DFT results

Y2Ga4ScAlN8 (Amm2) | hybrid DFT (HSE06) | median energy of optical transitions 7.650 eV | mixing energy relative to YGa₂AlN₄ and YGa₂ScN₄ in the Pmm2 structure 6.260 meV per atom
Sr₃Al₃Si₂NbO₁₄ (P321) | DD-PBE0 | median energy of optical transitions 13.74 eV
ordered SnSe₀.₂₅S₀.₇₅ (Cm) | rev-vdW-DF2 | median energy of optical transitions 2.504 eV | mixing energy relative to SnSe and SnS in the Cmcm structure 5.752 meV per atom
Cs₂LiSb (Cmcm) | DFT (PBEsol) | median energy of optical transitions 2.718 eV
Sb₂SSe₂ (C2/m) | HSE06+D3(BJ) | median energy of optical transitions 2.687 eV
Ca2CdO3 (P-3m1) | DFT (PBEsol) | median energy of optical transitions 7.816 eV
CdSnO3 (R-3c) | DFT (PBEsol) | median energy of optical transitions 7.505 eV
Ti₂Pt₂AlSb (I4̄2d) | hybrid DFT (HSE06) | median energy of optical transitions 3.612 eV
Cu₂ZnGa₂S₅ (Cm) | DFT (PBEsol) | median energy of optical transitions 5.090 eV
magnesium tetraphosphide (P2₁/c) | evGW0@r²SCAN | median energy of optical transitions 5.535 eV
CuCd₂InS₄ (Fmm2) | hybrid DFT (HSE06) | median energy of optical transitions 6.277 eV
Ga2SeSTe (Cc) | DFT (PBEsol) | median energy of optical transitions 4.692 eV
silver aluminum disulfide (P3m1) | LAK | median energy of optical transitions 6.557 eV
Ga₆N₅P (R3) | B1WC | median energy of optical transitions 7.652 eV
Ca₄GeS₅ (I4) | hybrid DFT (HSE06) | median energy of optical transitions 6.419 eV
rhombohedral perovskite BiAlO₃, As atom occupying an Al lattice site, substitution level 1/8 | DFT (PBEsol) | median energy of optical transitions 5.987 eV
K2Li2TiS4 (P1) | M11 | median energy of optical transitions 12.46 eV
scandium orthovanadate (Cmcm) | r²SCANh | median energy of optical transitions 7.994 eV
CoRhAs₂S₂ (P2₁) | hybrid DFT (HSE06) | median energy of optical transitions 4.495 eV | mixing energy relative to RhAsS and CoAsS in the P213 structure 13.01 meV per atom
B4As3P (P-43m) | GW (G0W0 from HSE06) | median energy of optical transitions 6.857 eV
ordered OsSi₀.₇₅Ge₀.₂₅ (R3) | evGW0@PBEsol | median energy of optical transitions 3.783 eV
AgH₄WNS₄ (I4̄), As atom occupying a N lattice site, substitution level 1/4 | r²SCAN+D3(BJ) | median energy of optical transitions 5.118 eV
cotunnite-type ZrO2 (Pnma) | rMS-RPBEl | median energy of optical transitions 8.100 eV
PbHfO3 (R-3c) | ωB97X (remark: doubtful: the step to a band edge, which was taken from another method's bands, may not hold here) | median energy of optical transitions 12.65 eV
β-moly disilicide | HSE03 | median energy of optical transitions 3.718 eV
ordered PbSe₀.₃₇₅Te₀.₆₂₅ (P2/m) | HSE12 | median energy of optical transitions 2.790 eV
HfTi₂SiO₈ (Cmmm) | DFT (PBEsol) | median energy of optical transitions 6.349 eV
ordered CdS₀.₇₅Te₀.₁₂₅Se₀.₁₂₅ (Pm) | hybrid DFT (HSE06) | median energy of optical transitions 6.519 eV | mixing energy relative to Cd₄S₃Te and Cd₄S₃Se in the R3m structure 0.625 meV per atom
MgYGaS₄ (Imma) | DFT (PBEsol) | median energy of optical transitions 5.423 eV
ordered CdHf₀.₅Ti₀.₅O₃ (R3) | hybrid DFT (HSE06) | median energy of optical transitions 9.163 eV | mixing energy relative to CdHfO₃ and CdTiO₃ in the R3̄ structure 6.146 meV per atom
Bi5Sb3O14 (P-1) | hybrid DFT (HSE06) | median energy of optical transitions 7.267 eV
ordered Lu₂Sn₀.₅Ge₁.₅O₇ (R3̄m) | DFT (PBEsol) | median energy of optical transitions 9.048 eV | mixing energy relative to Lu₂Sn₂O₇ and Lu₂Ge₂O₇ in the Fd3̄m structure 3.700 meV per atom | m_h* (harmonic average over directions) 1.571 m_0